Within DFT (PBEsol), a substitutional Ni impurity at the Fe site (NiFe) (site 2 of 4) in monoclinic Y3TiFe8 in Cm (1 in every 24 substituted) (remark: doubtful) is found to have a substitutional energy of -0.35 eV. Within MACE-MPA-0 (machine-learned potential), a substitutional Nb impurity at the Sn site (NbSn) in rock-salt tin telluride (1 in every 16 substituted) is found to have a substitutional energy of 1.15 eV. A substitutional Lu impurity at the Ti site (LuTi) in monoclinic titanium trisulfide in P21/m (1 in every 8 substituted) was studied in SevenNet-l3i5+D3(BJ) (machine-learned potential), where its substitutional energy equals -0.72 eV. A substitutional Bi impurity at the As site (BiAs) (next to 3 Ga and 1 In) in orthorhombic ordered In0.5Ga0.5As in Pmm2 (1 in every 12 substituted) was studied in rVV10 (remark: doubtful: it includes the strain energy of another functional's geometry), where its substitutional energy equals 0.84 eV. Ti substituting for Nb in NbRh in P4/mmm (1 in 16) was studied in DFT (PBEsol) (remark: doubtful), where its substitutional energy equals -0.49 eV. Cr substituting for Mn in TaMnB4 in P6/mmm (1 in 8) was studied in PET-OMat-S (machine-learned potential), where its substitutional energy equals -0.06 eV. Within BEEF-vdW, a substitutional Zn impurity at the Au site (ZnAu) (site 3 of 3) in orthorhombic Ca2Au4Ga3Sn in C222 (1 in every 12 substituted) (remark: doubtful: it includes the strain energy of another functional's geometry) is found to have a substitutional energy of 0.53 eV. A substitutional Ru impurity at the Al site (RuAl) (next to 6 Al and 6 Co) in hexagonal Co2Al5 in P63/mmc (1 in every 20 substituted) was studied in BLYP (remark: doubtful: it includes the strain energy of another functional's geometry), where its substitutional energy equals 0.78 eV. Within DFT (PBEsol), Sn substituting for Al (site 7 of 8) in Al8PAs3Sb4 in Pm (1 in 16) is found to have a substitutional energy of 1.09 eV. A substitutional Mg impurity at the Si site (MgSi) in tetragonal diplatinum silicide (1 in every 8 substituted) was studied in HSE06 hybrid DFT (remark: doubtful: it includes the strain energy of another functional's geometry), where its substitutional energy equals 0.47 eV. A substitutional Cd impurity at the Ag site (CdAg) in tetragonal IrAgCu6 in P4/mmm (1 in every 4 substituted) was studied in PET-MAD-S 1.6 (machine-learned potential), where its substitutional energy equals 0.05 eV. Within mBEEF, a substitutional Cl impurity at the B site (ClB) in AlB2-type scandium diboride (1 in every 16 substituted) (remark: doubtful: it includes the strain energy of another functional's geometry) is found to have a substitutional energy of 3.19 eV. Within r2SCAN meta-GGA, Te substituting for I in AgHgSI in P212121 (1 in 8) is found to have a substitutional energy of 1.78 eV. Within r2SCAN meta-GGA, a substitutional Sc impurity at the Zr site (ScZr) in cubic Zr6GaBi in Pm-3 (1 in every 24 substituted) is found to have a substitutional energy of -0.09 eV. B substituting for Se (site 3 of 3) in ZrSe3 in P21/m (1 in 24) was studied in MACE-MPA-0 (machine-learned potential) (remark: doubtful: it includes the strain energy of another functional's geometry), where its substitutional energy equals 3.95 eV. Pb substituting for In (site 1 of 3) in In3Ga3P2Sb4 in Cm (1 in 9) was studied in PET-OMAD-S (machine-learned potential), where its substitutional energy equals 0.66 eV. Within r2SCAN meta-GGA, Si substituting for Ge in La3GeSe2 in C2/m (1 in 5) is found to have a substitutional energy of 0.47 eV. Hg substituting for Zn in Hf4ZnGaN2 in P-6m2 (1 in 4) was studied in BEEF-vdW, where its substitutional energy equals 0.34 eV. Within HSE06 hybrid DFT, a substitutional Mn impurity at the Ir site (MnIr) in hexagonal Ca5Ir3O12 in P-62m (1 in every 6 substituted) (remark: doubtful: the cells may be in different spin or electronic states, so their differences needn't come from the stated change) is found to have a substitutional energy of -5.48 eV. Within PET-OMat-S (machine-learned potential), a substitutional Ca impurity at the Mg site (CaMg) (2-fold site) in orthorhombic BaMg5Au2 in Immm (1 in every 20 substituted) is found to have a substitutional energy of 0.09 eV. Within HSE06 hybrid DFT, a substitutional Pb impurity at the Si site (PbSi) in Mn5Si3-type Y5Si3 (1 in every 12 substituted) is found to have a substitutional energy of 0.42 eV. Within DFT-LDA, a substitutional Sb impurity at the Sn site (SbSn) in hexagonal Zr5Sn3Si in P63/mcm (1 in every 12 substituted) (remark: doubtful: it includes the strain energy of another functional's geometry) is found to have a substitutional energy of -0.54 eV. Al substituting for Pb (next to 5 S and 1 Se) in Pb3S2Se in P4/mmm (1 in 12) was studied in DFT (PBEsol) (remark: doubtful), where its substitutional energy equals -0.33 eV. Within SevenNet-0+D3(BJ) (machine-learned potential), a substitutional O impurity at the N site (ON) (site 2 of 8) in monoclinic Zn3In2Ge3N8 in Pm (1 in every 16 substituted) is found to have a substitutional energy of -1.63 eV. Ti substituting for Nb (site 3 of 3) in Ta7Nb5 in Cmmm (1 in 10) was studied in r²SCAN+SOC (remark: doubtful: it includes the strain energy of another functional's geometry), where its substitutional energy equals 0.16 eV. A substitutional Te impurity at the Se site (TeSe) (next to 1 Ag, 2 Sc and 1 Zr) in orthorhombic ScAgZrSe4 in Imma (1 in every 32 substituted) was studied in r2SCAN meta-GGA, where its substitutional energy equals 0.89 eV. Within DFT (PBEsol), a substitutional Ti impurity at the Cd site (TiCd) in orthorhombic Cu2CdSiS4 in Pmn21 (1 in every 4 substituted) is found to have a substitutional energy of -0.10 eV. Within vdW-DF2, Ni substituting for Cr in PdCr2Te4 in I41/amd (1 in 8) (remark: doubtful: it includes the strain energy of another functional's geometry) is found to have a substitutional energy of 0.20 eV. Within r2SCAN meta-GGA, a substitutional Ni impurity at the Ge site (NiGe) in A15 Cr3Ge (1 in every 8 substituted) is found to have a substitutional energy of 0.76 eV. A substitutional Te impurity at the Se site (TeSe) (site 2 of 3) in hexagonal La3MnGaSe7 in P63 (1 in every 28 substituted) was studied in DFT (PBEsol) (remark: not the ground state), where its substitutional energy equals 0.80 eV. Te substituting for Ge in stannite Cu2HgGeS4 in I-42m (1 in 4) was studied in mBEEF (remark: doubtful: it includes the strain energy of another functional's geometry), where its substitutional energy equals 2.45 eV. Within r2SCAN meta-GGA, a substitutional As impurity at the Cu site (AsCu) in Cu3Au-type PtCu3 (1 in every 24 substituted) is found to have a substitutional energy of -0.19 eV.